Relaxed structures from a DFT study of Si2Cl6 adsorbed on Si-terminated NiSi2(111) precovered with 15.6 Ni per nm²

They can include metastable forms and reference structures, such as a clean host or a free molecule. Learned potentials proposed many of the starting structures, and made any amorphous part.

A slab (Cl6Ni54Si74), relaxed in rev-vdW-DF2 with the first 54 atoms held:
134
Lattice="11.5344 0 0 -5.7672 9.9891 0 0 0 32.5" pbc="T T F"
Si 0 2.22 6
Si 3.845 2.22 6
Si 7.69 2.22 6
Si -1.922 5.55 6
Si 1.922 5.55 6
Si 5.767 5.55 6
Si -3.845 8.879 6
Si 0 8.879 6
Si 3.845 8.879 6
Ni 1.922 1.11 6.785
Ni 5.767 1.11 6.785
Ni 9.612 1.11 6.785
Ni 0 4.44 6.785
Ni 3.845 4.44 6.785
Ni 7.69 4.44 6.785
Ni -1.922 7.769 6.785
Ni 1.922 7.769 6.785
Ni 5.767 7.769 6.785
Si 0 0 7.57
Si 3.845 0 7.57
Si 7.69 0 7.57
Si -1.922 3.33 7.57
Si 1.922 3.33 7.57
Si 5.767 3.33 7.57
Si -3.845 6.659 7.57
Si 0 6.659 7.57
Si 3.845 6.659 7.57
Si 1.922 1.11 9.139
Si 5.767 1.11 9.139
Si 9.612 1.11 9.139
Si 0 4.44 9.139
Si 3.845 4.44 9.139
Si 7.69 4.44 9.139
Si -1.922 7.769 9.139
Si 1.922 7.769 9.139
Si 5.767 7.769 9.139
Ni 0 0 9.924
Ni 3.845 0 9.924
Ni 7.69 0 9.924
Ni -1.922 3.33 9.924
Ni 1.922 3.33 9.924
Ni 5.767 3.33 9.924
Ni -3.845 6.659 9.924
Ni 0 6.659 9.924
Ni 3.845 6.659 9.924
Si 0 2.22 10.709
Si 3.845 2.22 10.709
Si 7.69 2.22 10.709
Si -1.922 5.55 10.709
Si 1.922 5.55 10.709
Si 5.767 5.55 10.709
Si -3.845 8.879 10.709
Si 0 8.879 10.709
Si 3.845 8.879 10.709
Si -1.91 3.321 12.281
Si 1.933 3.324 12.293
Si 5.78 3.324 12.291
Si -3.833 6.652 12.286
Si 0.014 6.652 12.284
Si 3.856 6.655 12.281
Si -5.758 9.982 12.285
Si -1.91 9.982 12.287
Si 1.937 9.981 12.286
Ni 0.001 2.212 13.043
Ni 3.858 2.209 13.039
Ni 7.711 2.215 13.04
Ni -1.908 5.535 13.031
Ni 1.938 5.552 13.042
Ni 5.773 5.55 13.04
Ni -3.835 8.874 13.039
Ni 0.012 8.87 13.038
Ni 3.858 8.867 13.048
Si 1.925 1.111 13.922
Si 5.789 1.105 13.918
Si 0.02 4.435 13.921
Si 3.852 4.428 13.925
Si 7.695 4.441 13.915
Si -1.915 7.751 13.909
Si 9.621 1.095 13.955
Si 1.929 7.768 13.955
Si 5.785 7.765 13.954
Si -0.013 2.223 15.395
Si 3.865 2.191 15.397
Si 7.72 2.239 15.387
Si -1.897 5.511 15.38
Si 5.751 5.543 15.387
Si 1.952 5.558 15.393
Si 3.868 8.843 15.381
Si -3.81 8.897 15.382
Si -0.022 8.878 15.378
Ni -1.92 7.72 16.146
Ni 1.916 1.127 16.162
Ni 5.817 1.107 16.157
Ni 9.618 1.065 16.215
Ni 0.048 4.439 16.161
Ni 3.85 4.403 16.168
Ni 7.688 4.462 16.153
Ni 1.91 7.787 16.216
Ni 5.83 7.762 16.216
Ni -0.023 2.225 17.616
Ni 3.861 2.192 17.621
Ni 7.725 2.247 17.603
Ni -1.902 5.509 17.599
Ni 5.751 5.546 17.602
Ni 1.952 5.567 17.612
Ni 3.869 8.837 17.581
Ni -3.805 8.896 17.595
Ni -0.029 8.875 17.589
Si 1.935 9.983 17.948
Si -3.838 6.653 18.016
Si 1.93 3.328 18.123
Si 0.017 6.655 18.11
Si -5.758 9.982 18.058
Si 5.781 3.326 18.173
Si 3.857 6.659 18.241
Si -1.91 3.311 18.299
Si -1.909 9.981 18.321
Ni 1.912 1.113 18.714
Ni 5.81 1.102 18.698
Ni 0.023 4.445 18.726
Ni 3.849 4.425 18.733
Ni 7.693 4.457 18.717
Ni -1.921 7.734 18.702
Ni 9.605 1.056 18.806
Ni 1.928 7.801 18.8
Ni 5.792 7.778 18.8
Cl 6.394 7.881 21.084
Cl 1.472 8.198 21.079
Cl 9.526 0.76 21.185
Cl 4.088 5.518 21.834
Si 3.09 9.002 22.109
Si 4.792 7.377 22.31
Cl 2.423 9.524 23.974
Cl 5.484 7.383 24.239

A slab (Cl6Ni54Si74), relaxed in rev-vdW-DF2 with the first 54 atoms held:
134
Lattice="11.5344 0 0 -5.7672 9.9891 0 0 0 32.5" pbc="T T F"
Si 0 2.22 6
Si 3.845 2.22 6
Si 7.69 2.22 6
Si -1.922 5.55 6
Si 1.922 5.55 6
Si 5.767 5.55 6
Si -3.845 8.879 6
Si 0 8.879 6
Si 3.845 8.879 6
Ni 1.922 1.11 6.785
Ni 5.767 1.11 6.785
Ni 9.612 1.11 6.785
Ni 0 4.44 6.785
Ni 3.845 4.44 6.785
Ni 7.69 4.44 6.785
Ni -1.922 7.769 6.785
Ni 1.922 7.769 6.785
Ni 5.767 7.769 6.785
Si 0 0 7.57
Si 3.845 0 7.57
Si 7.69 0 7.57
Si -1.922 3.33 7.57
Si 1.922 3.33 7.57
Si 5.767 3.33 7.57
Si -3.845 6.659 7.57
Si 0 6.659 7.57
Si 3.845 6.659 7.57
Si 1.922 1.11 9.139
Si 5.767 1.11 9.139
Si 9.612 1.11 9.139
Si 0 4.44 9.139
Si 3.845 4.44 9.139
Si 7.69 4.44 9.139
Si -1.922 7.769 9.139
Si 1.922 7.769 9.139
Si 5.767 7.769 9.139
Ni 0 0 9.924
Ni 3.845 0 9.924
Ni 7.69 0 9.924
Ni -1.922 3.33 9.924
Ni 1.922 3.33 9.924
Ni 5.767 3.33 9.924
Ni -3.845 6.659 9.924
Ni 0 6.659 9.924
Ni 3.845 6.659 9.924
Si 0 2.22 10.709
Si 3.845 2.22 10.709
Si 7.69 2.22 10.709
Si -1.922 5.55 10.709
Si 1.922 5.55 10.709
Si 5.767 5.55 10.709
Si -3.845 8.879 10.709
Si 0 8.879 10.709
Si 3.845 8.879 10.709
Si -1.911 3.322 12.284
Si 1.936 3.323 12.287
Si 5.783 3.323 12.293
Si -3.834 6.653 12.282
Si 0.013 6.653 12.286
Si 3.858 6.655 12.285
Si -5.757 9.98 12.286
Si -1.909 9.981 12.291
Si 1.937 9.981 12.281
Ni 0.012 2.214 13.039
Ni 3.854 2.214 13.039
Ni 7.71 2.205 13.042
Ni -1.917 5.544 13.031
Ni 1.937 5.543 13.039
Ni 5.784 5.553 13.042
Ni -3.836 8.864 13.04
Ni 0.022 8.873 13.04
Ni 3.852 8.874 13.048
Si 1.932 1.094 13.919
Si 5.777 1.109 13.925
Si 0.004 4.442 13.91
Si 3.868 4.436 13.922
Si 7.698 4.425 13.921
Si -1.902 7.763 13.915
Si 9.632 1.104 13.954
Si 1.932 7.755 13.953
Si 5.772 7.769 13.955
Si 0.037 2.238 15.379
Si 3.837 2.217 15.397
Si 7.711 2.191 15.393
Si -1.94 5.547 15.38
Si 1.948 5.509 15.382
Si 5.801 5.56 15.395
Si -3.818 8.844 15.388
Si 0.027 8.894 15.386
Si 3.826 8.878 15.383
Ni -0.008 4.461 16.147
Ni 1.933 1.069 16.157
Ni 5.769 1.123 16.168
Ni 9.67 1.111 16.216
Ni 3.897 4.436 16.162
Ni 7.7 4.4 16.16
Ni 1.92 7.718 16.216
Ni -1.87 7.759 16.153
Ni 5.759 7.788 16.215
Ni 0.037 2.246 17.59
Ni 3.838 2.218 17.62
Ni 7.712 2.187 17.611
Ni -1.944 5.55 17.599
Ni 1.94 5.508 17.595
Ni 5.808 5.567 17.616
Ni -3.817 8.837 17.604
Ni 0.03 8.895 17.601
Ni 3.822 8.877 17.583
Si 0.016 6.655 18.019
Si -5.755 9.982 17.954
Si -1.909 3.316 18.111
Si 5.786 3.324 18.123
Si 3.859 6.655 18.063
Si -1.907 9.979 18.174
Si 1.943 9.978 18.242
Si 1.936 3.322 18.316
Si -3.84 6.659 18.293
Ni 1.917 1.077 18.701
Ni 5.776 1.113 18.735
Ni 3.876 4.447 18.714
Ni 7.705 4.417 18.727
Ni -0.008 4.455 18.703
Ni -1.886 7.758 18.715
Ni 9.657 1.09 18.799
Ni 1.939 7.745 18.801
Ni 5.748 7.8 18.809
Cl 10.23 1.3 21.079
Cl 1.718 7.186 21.086
Cl 5.518 8.03 21.195
Cl 6.592 0.381 21.813
Si 4.341 9.488 22.11
Si 2.079 8.832 22.304
Cl 5.118 9.805 23.98
Cl 1.727 8.241 24.234

A slab (Cl6Ni54Si74), relaxed in rev-vdW-DF2 with the first 54 atoms held:
134
Lattice="11.5344 0 0 -5.7672 9.9891 0 0 0 32.5" pbc="T T F"
Si 0 2.22 6
Si 3.845 2.22 6
Si 7.69 2.22 6
Si -1.922 5.55 6
Si 1.922 5.55 6
Si 5.767 5.55 6
Si -3.845 8.879 6
Si 0 8.879 6
Si 3.845 8.879 6
Ni 1.922 1.11 6.785
Ni 5.767 1.11 6.785
Ni 9.612 1.11 6.785
Ni 0 4.44 6.785
Ni 3.845 4.44 6.785
Ni 7.69 4.44 6.785
Ni -1.922 7.769 6.785
Ni 1.922 7.769 6.785
Ni 5.767 7.769 6.785
Si 0 0 7.57
Si 3.845 0 7.57
Si 7.69 0 7.57
Si -1.922 3.33 7.57
Si 1.922 3.33 7.57
Si 5.767 3.33 7.57
Si -3.845 6.659 7.57
Si 0 6.659 7.57
Si 3.845 6.659 7.57
Si 1.922 1.11 9.139
Si 5.767 1.11 9.139
Si 9.612 1.11 9.139
Si 0 4.44 9.139
Si 3.845 4.44 9.139
Si 7.69 4.44 9.139
Si -1.922 7.769 9.139
Si 1.922 7.769 9.139
Si 5.767 7.769 9.139
Ni 0 0 9.924
Ni 3.845 0 9.924
Ni 7.69 0 9.924
Ni -1.922 3.33 9.924
Ni 1.922 3.33 9.924
Ni 5.767 3.33 9.924
Ni -3.845 6.659 9.924
Ni 0 6.659 9.924
Ni 3.845 6.659 9.924
Si 0 2.22 10.709
Si 3.845 2.22 10.709
Si 7.69 2.22 10.709
Si -1.922 5.55 10.709
Si 1.922 5.55 10.709
Si 5.767 5.55 10.709
Si -3.845 8.879 10.709
Si 0 8.879 10.709
Si 3.845 8.879 10.709
Si -1.911 3.324 12.285
Si 1.936 3.322 12.288
Si 5.781 3.324 12.285
Si -3.833 6.652 12.282
Si 0.011 6.652 12.285
Si 3.86 6.652 12.285
Si -5.754 9.98 12.285
Si -1.91 9.979 12.285
Si 1.936 9.981 12.296
Ni 0.009 2.211 13.034
Ni 3.862 2.21 13.034
Ni 7.702 2.222 13.044
Ni -1.912 5.543 13.043
Ni 1.935 5.546 13.034
Ni 5.781 5.543 13.042
Ni -3.832 8.87 13.043
Ni 0.004 8.867 13.044
Ni 3.867 8.867 13.043
Si 1.935 1.11 13.914
Si 5.786 1.099 13.925
Si 9.619 1.099 13.925
Si 0.017 4.43 13.915
Si 3.851 4.429 13.914
Si 1.935 7.768 13.925
Si 7.701 4.439 13.956
Si -1.917 7.759 13.956
Si 5.785 7.759 13.955
Si -0.005 2.2 15.386
Si 3.881 2.199 15.385
Si 7.704 2.227 15.398
Si -1.885 5.528 15.378
Si 5.756 5.527 15.378
Si 1.936 5.563 15.386
Si -3.832 8.9 15.378
Si 0.001 8.863 15.398
Si 3.872 8.863 15.398
Ni 1.942 1.133 16.152
Ni 5.805 1.088 16.166
Ni 9.613 1.089 16.165
Ni 0.047 4.412 16.152
Ni 3.834 4.41 16.152
Ni 7.707 4.457 16.216
Ni -1.929 7.745 16.216
Ni 5.812 7.743 16.216
Ni 1.941 7.779 16.166
Ni -0.002 2.202 17.607
Ni 3.873 2.203 17.606
Ni 7.704 2.236 17.619
Ni -1.879 5.524 17.583
Ni 5.75 5.523 17.583
Ni 1.936 5.56 17.607
Ni -3.831 8.907 17.583
Ni -0.007 8.858 17.619
Ni 3.88 8.859 17.619
Si -3.831 6.651 17.894
Si 1.937 3.321 18.089
Si 1.936 9.981 18.124
Si -1.913 3.325 18.194
Si 5.787 3.324 18.196
Si 0.009 6.653 18.195
Si 3.865 6.653 18.202
Si -5.752 9.975 18.203
Si -1.908 9.975 18.196
Ni 1.936 1.114 18.713
Ni 5.787 1.098 18.724
Ni 9.617 1.098 18.725
Ni 0.023 4.426 18.713
Ni 3.848 4.426 18.712
Ni 1.936 7.77 18.725
Ni 7.702 4.481 18.799
Ni -1.952 7.737 18.799
Ni 5.822 7.737 18.798
Cl 7.709 4.689 21.146
Cl -2.131 7.626 21.147
Cl 6.013 7.626 21.147
Si -3.826 6.646 21.842
Si -3.83 6.645 24.18
Cl -2.163 5.664 24.845
Cl 6.02 5.69 24.839
Cl -3.816 8.579 24.844

A slab (Cl6Ni54Si74), relaxed in rev-vdW-DF2 with the first 54 atoms held:
134
Lattice="11.5344 0 0 -5.7672 9.9891 0 0 0 32.5" pbc="T T F"
Si 0 2.22 6
Si 3.845 2.22 6
Si 7.69 2.22 6
Si -1.922 5.55 6
Si 1.922 5.55 6
Si 5.767 5.55 6
Si -3.845 8.879 6
Si 0 8.879 6
Si 3.845 8.879 6
Ni 1.922 1.11 6.785
Ni 5.767 1.11 6.785
Ni 9.612 1.11 6.785
Ni 0 4.44 6.785
Ni 3.845 4.44 6.785
Ni 7.69 4.44 6.785
Ni -1.922 7.769 6.785
Ni 1.922 7.769 6.785
Ni 5.767 7.769 6.785
Si 0 0 7.57
Si 3.845 0 7.57
Si 7.69 0 7.57
Si -1.922 3.33 7.57
Si 1.922 3.33 7.57
Si 5.767 3.33 7.57
Si -3.845 6.659 7.57
Si 0 6.659 7.57
Si 3.845 6.659 7.57
Si 1.922 1.11 9.139
Si 5.767 1.11 9.139
Si 9.612 1.11 9.139
Si 0 4.44 9.139
Si 3.845 4.44 9.139
Si 7.69 4.44 9.139
Si -1.922 7.769 9.139
Si 1.922 7.769 9.139
Si 5.767 7.769 9.139
Ni 0 0 9.924
Ni 3.845 0 9.924
Ni 7.69 0 9.924
Ni -1.922 3.33 9.924
Ni 1.922 3.33 9.924
Ni 5.767 3.33 9.924
Ni -3.845 6.659 9.924
Ni 0 6.659 9.924
Ni 3.845 6.659 9.924
Si 0 2.22 10.709
Si 3.845 2.22 10.709
Si 7.69 2.22 10.709
Si -1.922 5.55 10.709
Si 1.922 5.55 10.709
Si 5.767 5.55 10.709
Si -3.845 8.879 10.709
Si 0 8.879 10.709
Si 3.845 8.879 10.709
Si -1.91 3.323 12.282
Si 1.936 3.323 12.284
Si 5.781 3.325 12.286
Si -3.833 6.65 12.285
Si 0.014 6.649 12.293
Si 3.86 6.65 12.281
Si -5.754 9.981 12.286
Si -1.909 9.981 12.287
Si 1.938 9.981 12.291
Ni 0.009 2.218 13.031
Ni 3.856 2.212 13.039
Ni 7.709 2.22 13.04
Ni -1.916 5.533 13.042
Ni 1.947 5.539 13.042
Ni 5.777 5.546 13.048
Ni -3.831 8.87 13.039
Ni 0.011 8.874 13.039
Ni 3.862 8.863 13.04
Si 1.923 1.105 13.91
Si 5.787 1.109 13.919
Si 9.629 1.095 13.915
Si 0.018 4.439 13.921
Si -1.907 7.751 13.922
Si 1.93 7.761 13.925
Si 3.861 4.426 13.954
Si 7.693 4.436 13.956
Si 5.786 7.768 13.953
Si -0.004 2.236 15.38
Si 3.849 2.179 15.379
Si 7.735 2.213 15.388
Si -1.912 5.515 15.395
Si 1.96 5.545 15.393
Si 5.76 5.567 15.383
Si 3.847 8.848 15.387
Si -3.795 8.878 15.382
Si 0 8.887 15.397
Ni 1.903 1.106 16.147
Ni 5.809 1.121 16.157
Ni 9.649 1.07 16.153
Ni 3.875 4.388 16.217
Ni 7.671 4.437 16.215
Ni 0.041 4.45 16.16
Ni -1.891 7.726 16.162
Ni 1.914 7.761 16.168
Ni 5.813 7.796 16.216
Ni -0.008 2.239 17.6
Ni 3.843 2.175 17.59
Ni 7.742 2.216 17.603
Ni -1.914 5.506 17.615
Ni 1.966 5.546 17.613
Ni 5.76 5.571 17.583
Ni 3.849 8.845 17.602
Ni -3.798 8.885 17.595
Ni 0.001 8.886 17.62
Si 5.783 3.323 17.953
Si -5.753 9.977 18.02
Si 1.944 3.324 18.115
Si -3.831 6.649 18.06
Si 0.018 6.646 18.122
Si 3.868 6.647 18.248
Si 1.942 9.981 18.175
Si -1.916 3.326 18.29
Si -1.906 9.981 18.315
Ni 1.908 1.108 18.704
Ni 5.795 1.131 18.701
Ni 9.643 1.084 18.715
Ni 0.03 4.438 18.727
Ni -1.911 7.738 18.713
Ni 1.927 7.761 18.735
Ni 3.888 4.41 18.8
Ni 7.657 4.44 18.808
Ni 5.801 7.767 18.801
Cl 4.007 3.814 21.082
Cl 6.198 8.234 21.084
Cl 7.361 4.517 21.191
Cl 3.001 7.426 21.841
Si 5.512 4.812 22.113
Si 4.963 7.101 22.314
Cl 5.629 3.974 23.979
Cl 5.321 7.697 24.241

A slab (Cl6Ni54Si74), relaxed in rev-vdW-DF2 with the first 54 atoms held:
134
Lattice="11.5344 0 0 -5.7672 9.9891 0 0 0 32.5" pbc="T T F"
Si 0 2.22 6
Si 3.845 2.22 6
Si 7.69 2.22 6
Si -1.922 5.55 6
Si 1.922 5.55 6
Si 5.767 5.55 6
Si -3.845 8.879 6
Si 0 8.879 6
Si 3.845 8.879 6
Ni 1.922 1.11 6.785
Ni 5.767 1.11 6.785
Ni 9.612 1.11 6.785
Ni 0 4.44 6.785
Ni 3.845 4.44 6.785
Ni 7.69 4.44 6.785
Ni -1.922 7.769 6.785
Ni 1.922 7.769 6.785
Ni 5.767 7.769 6.785
Si 0 0 7.57
Si 3.845 0 7.57
Si 7.69 0 7.57
Si -1.922 3.33 7.57
Si 1.922 3.33 7.57
Si 5.767 3.33 7.57
Si -3.845 6.659 7.57
Si 0 6.659 7.57
Si 3.845 6.659 7.57
Si 1.922 1.11 9.139
Si 5.767 1.11 9.139
Si 9.612 1.11 9.139
Si 0 4.44 9.139
Si 3.845 4.44 9.139
Si 7.69 4.44 9.139
Si -1.922 7.769 9.139
Si 1.922 7.769 9.139
Si 5.767 7.769 9.139
Ni 0 0 9.924
Ni 3.845 0 9.924
Ni 7.69 0 9.924
Ni -1.922 3.33 9.924
Ni 1.922 3.33 9.924
Ni 5.767 3.33 9.924
Ni -3.845 6.659 9.924
Ni 0 6.659 9.924
Ni 3.845 6.659 9.924
Si 0 2.22 10.709
Si 3.845 2.22 10.709
Si 7.69 2.22 10.709
Si -1.922 5.55 10.709
Si 1.922 5.55 10.709
Si 5.767 5.55 10.709
Si -3.845 8.879 10.709
Si 0 8.879 10.709
Si 3.845 8.879 10.709
Si -1.91 3.324 12.283
Si 1.936 3.322 12.285
Si 5.78 3.322 12.284
Si -3.831 6.652 12.283
Si 0.012 6.652 12.283
Si 3.858 6.65 12.291
Si -5.753 9.982 12.291
Si -1.909 9.982 12.284
Si 1.934 9.982 12.291
Ni 0.013 2.219 13.04
Ni 3.858 2.212 13.034
Ni 7.702 2.218 13.041
Ni -1.91 5.543 13.043
Ni 1.93 5.539 13.04
Ni 5.784 5.538 13.04
Ni -3.826 8.87 13.04
Ni 0.008 8.87 13.041
Ni 3.858 8.872 13.039
Si 1.937 1.106 13.92
Si 5.777 1.105 13.921
Si 9.624 1.106 13.923
Si 3.856 4.429 13.92
Si 1.932 7.761 13.923
Si 5.783 7.76 13.922
Si 0.012 4.433 13.952
Si 7.701 4.432 13.951
Si -1.91 7.763 13.951
Si 0.019 2.207 15.388
Si 3.861 2.211 15.392
Si 7.698 2.207 15.388
Si -1.909 5.542 15.367
Si 1.943 5.54 15.388
Si 5.774 5.537 15.388
Si -3.83 8.88 15.388
Si 0.016 8.879 15.388
Si 3.86 8.871 15.396
Ni 1.949 1.105 16.16
Ni 5.78 1.103 16.161
Ni 9.63 1.104 16.161
Ni 0.02 4.428 16.213
Ni 3.862 4.42 16.16
Ni 7.708 4.428 16.213
Ni -1.903 7.76 16.213
Ni 1.937 7.757 16.161
Ni 5.794 7.755 16.161
Ni 0.027 2.211 17.604
Ni 3.859 2.212 17.62
Ni 7.69 2.212 17.605
Ni -1.907 5.541 17.56
Ni 1.944 5.531 17.604
Ni 5.773 5.529 17.604
Ni -3.824 8.886 17.604
Ni 0.007 8.884 17.605
Ni 3.86 8.871 17.618
Si -1.908 3.32 18.043
Si -3.832 6.653 18.039
Si 0.017 6.653 18.042
Si 1.931 3.326 18.179
Si 5.788 3.325 18.19
Si 3.86 6.651 18.196
Si -5.752 9.981 18.196
Si -1.907 9.974 18.19
Si 1.937 9.982 18.194
Ni 1.937 1.104 18.731
Ni 5.779 1.103 18.731
Ni 9.625 1.117 18.71
Ni 3.858 4.431 18.731
Ni 1.923 7.755 18.71
Ni 5.795 7.754 18.71
Ni -0.01 4.446 18.797
Ni 7.727 4.448 18.797
Ni -1.911 7.734 18.797
Cl -0.203 4.561 21.144
Cl 7.932 4.558 21.14
Cl -1.905 7.503 21.141
Si -1.904 5.541 21.831
Si -1.907 5.534 24.169
Cl -1.892 3.595 24.821
Cl -3.592 6.483 24.834
Cl -0.24 6.51 24.84

A slab (Ni54Si72), relaxed in rev-vdW-DF2 with the first 54 atoms held:
126
Lattice="11.5344 0 0 -5.7672 9.9891 0 0 0 32.5" pbc="T T F"
Si 0 2.22 6
Si 3.845 2.22 6
Si 7.69 2.22 6
Si -1.922 5.55 6
Si 1.922 5.55 6
Si 5.767 5.55 6
Si -3.845 8.879 6
Si 0 8.879 6
Si 3.845 8.879 6
Ni 1.922 1.11 6.785
Ni 5.767 1.11 6.785
Ni 9.612 1.11 6.785
Ni 0 4.44 6.785
Ni 3.845 4.44 6.785
Ni 7.69 4.44 6.785
Ni -1.922 7.769 6.785
Ni 1.922 7.769 6.785
Ni 5.767 7.769 6.785
Si 0 0 7.57
Si 3.845 0 7.57
Si 7.69 0 7.57
Si -1.922 3.33 7.57
Si 1.922 3.33 7.57
Si 5.767 3.33 7.57
Si -3.845 6.659 7.57
Si 0 6.659 7.57
Si 3.845 6.659 7.57
Si 1.922 1.11 9.139
Si 5.767 1.11 9.139
Si 9.612 1.11 9.139
Si 0 4.44 9.139
Si 3.845 4.44 9.139
Si 7.69 4.44 9.139
Si -1.922 7.769 9.139
Si 1.922 7.769 9.139
Si 5.767 7.769 9.139
Ni 0 0 9.924
Ni 3.845 0 9.924
Ni 7.69 0 9.924
Ni -1.922 3.33 9.924
Ni 1.922 3.33 9.924
Ni 5.767 3.33 9.924
Ni -3.845 6.659 9.924
Ni 0 6.659 9.924
Ni 3.845 6.659 9.924
Si 0 2.22 10.709
Si 3.845 2.22 10.709
Si 7.69 2.22 10.709
Si -1.922 5.55 10.709
Si 1.922 5.55 10.709
Si 5.767 5.55 10.709
Si -3.845 8.879 10.709
Si 0 8.879 10.709
Si 3.845 8.879 10.709
Si -1.911 3.323 12.289
Si 1.935 3.323 12.289
Si 5.779 3.323 12.289
Si -3.833 6.653 12.289
Si 0.012 6.653 12.289
Si 3.857 6.652 12.289
Si -5.755 9.982 12.289
Si -1.911 9.982 12.288
Si 1.934 9.982 12.289
Ni 0.012 2.213 13.038
Ni 3.856 2.213 13.039
Ni 7.7 2.213 13.038
Ni -1.911 5.543 13.038
Ni 1.934 5.543 13.038
Ni 5.779 5.542 13.038
Ni -3.833 8.873 13.038
Ni 0.011 8.873 13.038
Ni 3.856 8.873 13.038
Si 1.933 1.104 13.927
Si 5.778 1.104 13.927
Si 9.622 1.103 13.927
Si 0.011 4.434 13.927
Si 3.855 4.433 13.927
Si 7.7 4.434 13.927
Si -1.912 7.763 13.927
Si 1.933 7.764 13.927
Si 5.778 7.763 13.927
Si 0.01 2.212 15.393
Si 3.859 2.21 15.393
Si 7.703 2.214 15.393
Si -1.909 5.541 15.393
Si 1.936 5.544 15.393
Si 5.777 5.542 15.393
Si -3.831 8.874 15.393
Si 0.01 8.872 15.394
Si 3.859 8.87 15.393
Ni 1.938 1.102 16.167
Ni 5.785 1.1 16.167
Ni 9.627 1.099 16.168
Ni 0.019 4.43 16.167
Ni 3.86 4.428 16.168
Ni 7.705 4.431 16.168
Ni -1.907 7.758 16.168
Ni 1.938 7.762 16.168
Ni 5.786 7.76 16.168
Ni 0.011 2.213 17.614
Ni 3.856 2.213 17.614
Ni 7.7 2.214 17.615
Ni -1.912 5.543 17.614
Ni 1.933 5.543 17.614
Ni 5.778 5.542 17.615
Ni -3.833 8.874 17.615
Ni 0.01 8.873 17.615
Ni 3.856 8.873 17.615
Si -1.911 3.323 18.175
Si 1.934 3.323 18.169
Si 5.778 3.323 18.173
Si -3.834 6.653 18.171
Si 0.011 6.653 18.173
Si 3.856 6.652 18.175
Si -5.756 9.983 18.175
Si -1.911 9.983 18.176
Si 1.933 9.983 18.172
Ni 1.933 1.105 18.738
Ni 5.777 1.105 18.738
Ni 9.622 1.104 18.739
Ni 0.01 4.433 18.738
Ni 3.854 4.433 18.738
Ni 7.699 4.434 18.738
Ni -1.913 7.764 18.738
Ni 1.932 7.764 18.739
Ni 5.777 7.763 18.738
